[HSE06 ΔSCF on r2SCAN geometries] monoclinic HfO2 (P21/c), P on O's site, charge +1, on the O site with 3 Hf at 2.04 to 2.14 Å, atom: Hf with 6 O at 2.04 to 2.23 Å and 1 P at 2.48 Å, 2.3 Å from the defect (remark: such values missed their lab check, which had only other elements; the frozen core may make Hf's shifts 10 to 20% too large): core-level Hf 4f binding-energy shift (relative to the perfect crystal) = -0.24 eV
[HSE06 ΔSCF] amorphous SiO2 with a monoclinic HfO2(001) overlayer, Hf atom (bonded to 6 O at 1.94 to 2.20 Å; 2.1 Å from the defect's centre; 1.2 Å into the monoclinic HfO2 from the interface) at an O vacancy with added 2 H (charge +4; 1.6 Å into the monoclinic HfO2 from the interface) in a stack (remark: atoms' shifts narrowly missed their lab check; one small model of the interface; the passivant doesn't stay bonded at the defect; the frozen core made Hf's shifts 21% too large in test molecules): core-level Hf 4f binding-energy shift (relative to the same atom without the defect) = 1.67 eV
[LAK ΔSCF on r2SCAN geometries] m-phase HfO2(010) film between TiN(001) contacts with 3.7 added oxygen atoms per square nanometer, Hf atom (bonded to 5 O at 1.90 to 2.31 Å; 2.3 Å from the defect's centre; 3.0 Å into the monoclinic HfO2(010) from the electrode's outer plane) at an O vacancy (2.0 Å into the monoclinic HfO2(010) from the electrode's outer plane) in a stack (remark: atoms' shifts narrowly missed their lab check; one small model of the interface; a lower structure may be missing; a final state screened by an electron from the metal, up to 1 eV under the poorly screened one; the shift's zero is unsure by a few tenths of an eV; the frozen core made Hf's shifts 21% too large in test molecules): core-level Hf 4f binding-energy shift (relative to the mean line 3 to 5.5 Å from the metal in the monoclinic HfO2(010) without the defect) = -0.30 eV